Computed values

r2SCAN predicts that RbYSiO4 (P2_1/m) has an effective hole mass parallel to b of 1.6 mₑ and a mh* (∥ a) of 8.0 mₑ.
r2SCAN gives the Zr-Au-In compound Zr12AuIn3 (P4/mmm) a number of 4d electrons per zirconium atom in filled states of 3.1, a normalized first moment of the occupied Zr 4d projected density of states about EF of -1.38 eV, a number of 5d electrons per gold atom in filled states of 9.5, a normalized first moment of the occupied Au 5d projected density of states about EF of -4.84 eV, a number of 5s electrons per indium atom in filled states of 1.1 and a normalized first moment of the occupied In 5s projected density of states about EF of -6.26 eV.
r2SCAN predicts that Ti8AlGe2 (C2/m) has a product of resistivity and electron mean free path along the least favourable axis of 44.7 ×10⁻¹⁶ Ω m².
r2SCAN predicts that Mg6ZnIn12 (R-3) has an EFG Vzz (Mg) of 0.66 ×10²¹ V/m², an electric field gradient asymmetry η at the magnesium nucleus of 0.16, a magnitude of CQ(Mg) of 3.16 MHz, a highest-frequency Mg NQR line of 0.945 MHz, an EFG Vzz (Zn) of 2.23 ×10²¹ V/m² and an electric field gradient asymmetry η at the zinc nucleus of 0.00.